DFT results

Compound & Symmetry & Theory & Formation energy referenced to the I4/mmm phases of SrCaSb and BaCaSb [meV per atom] \\
\hline
Ca4Sr3BaSb4 & Amm2 & HSE06 hybrid DFT & 4.186 \\